Mg₂Sc₂Cu (space group I4/mmm), under uniaxial strain of -1% in the [100] direction by PBEsol => volume 20.2 Å³ per atom
LaInF6 (space group Fm-3m), -1% biaxial strain in the (001) plane by DSH+SOC => computed band gap 12.23 eV